DFT results

wurtzite ZnO, Ni$_\text{Zn}$ defect, charge +1, spin 3/2, about C3v symmetry, nucleus: Zn with 4 O at 1.96 to 2.03 Å, 3.22 Å from the atom with the most spin, mean of 3 alike by r2SCAN on HSE06 geometries (remark: the isotropic part lacks core polarization) → ⁶⁷Zn Fermi contact parameter a -1.16 MHz, ⁶⁷Zn anisotropic hyperfine constant b (A∥ = a + 2b) 0.31 MHz
InGaZnO4 in P2/m, Sb on Ga's site, Ga and Zn ordered in rows, charge +1, spin 1/2, about Cs symmetry, nucleus: Zn with 4 O at 1.95 to 2.03 Å, 3.25 Å from the atom with the most spin, mean of 2 alike by PBEsol on HSE06 geometries (remark: this charge is never the stable one; the isotropic part lacks core polarization) → ⁶⁷Zn Fermi contact parameter a 8.52 MHz, ⁶⁷Zn anisotropic hyperfine constant b (A∥ = a + 2b) 0.16 MHz